Calculated properties

With rev-vdW-DF2, we obtain for a 2D form of Br4 Cr4 O3 S1 (remark: doubtful: it includes the strain energy of another functional's geometry) a mixing energy relative to isostructural CrSBr and CrOBr sheets of 85.42 meV/atom.